monoclinic Al7ScN8 (No. 8), Ir_Sc, alloy with ordered site occupancies by DFT-r2SCAN => Ir–N nearest-neighbour bond length for charge -2 2.02 Å, magnitude of the Ir displacement from its lattice site for defect charge -2 0.58 Å, Ir–N nearest-neighbour bond length for charge -3 2.07 Å, magnitude of the Ir displacement from its lattice site for defect charge -3 0.63 Å, Ir–N nearest-neighbour bond length for charge -4 2.15 Å, magnitude of the Ir displacement from its lattice site for defect charge -4 0.65 Å
orthorhombic Si2CN4 (silicon carbodiimide nitride) (No. 41), Ir_C by DD-RSH-CAM => Ir–N nearest-neighbour bond length for charge -1 1.65 Å, magnitude of the Ir displacement from its lattice site for defect charge -1 0.55 Å, Ir–N nearest-neighbour bond length for charge -2 1.74 Å, magnitude of the Ir displacement from its lattice site for defect charge -2 1.18 Å, Ir–N nearest-neighbour bond length for charge -3 1.79 Å, magnitude of the Ir displacement from its lattice site for defect charge -3 1.11 Å